| Compound | Space group | System | Method | IP [eV] |
|---|---|---|---|---|
| olivine-type Mg₂SiSe₄(011) surface | - | half a plane of MgSe₂ termination above Mg, from the bulk band edges | DFT (r2SCAN) | 6.28 |
| alpha-Mg₂C₃(011) surface | - | Mg termination above C, from the bulk band edges | DFT (r2SCAN) | 3.55 |
| trigonal SrCd₂As₂(0001) surface | P3̄m1 | Cd termination above As, from the bulk band edges | hybrid DFT (HSE06) | 4.27 |
| monoclinic LiAsO₃(110) surface | C2/c | O (out of AsO₂) termination above AsO (out of AsO₂) and O, from the bulk band edges | DFT (r2SCAN) | 10.06 |
| orthorhombic CuGaTeSe(011) surface | I2₁2₁2₁ | Cu termination above Te, from the bulk band edges | r2SCAN+rVV10 | 4.85 |
| monoclinic NaInW₂O₈(010) surface | P2/c | 4 O termination above NaIn, from the bulk band edges | hybrid DFT (HSE06) | 8.07 |
| cubic Na₂Te(110) surface | Fm3̄m | half a plane of Na₂Te termination above Na₂Te, from the bulk band edges | r2SCAN+rVV10 | 4.87 |
| tetragonal MgAs₂(211) surface | I4₁22 | half a plane of As termination above MgAs, from the bulk band edges | DFT (r2SCAN) | 5.05 |